First-principles data

Sb_Se (site 1 of 3) in trigonal HfSnSSe₃ [P3m1] (1 in every 12 substituted) was studied in PBE+D3(BJ), where its substitutional energy equals 2.38 eV.
Within PET-OMat-S+D3(BJ) (machine-learned potential), As_S (site 3 of 3) in trigonal SnSSe [P3m1] (1 in every 12 substituted) is found to have a substitutional energy of 1.57 eV.
Ag_Au (next to 12 Au) in rhombohedral Au₄Cu [R-3m] (1 in every 28 substituted) was studied in DFT-PBE, where its substitutional energy equals -0.15 eV.
Within LAK, Bi_Si (next to 4 Si) in rhombohedral ordered Sn₀.₂₅Ge₀.₁₂₅Si₀.₆₂₅ [R3m] (1 in every 20 substituted) (remark: doubtful: it includes the strain energy of another functional's geometry) is found to have a substitutional energy of 1.37 eV.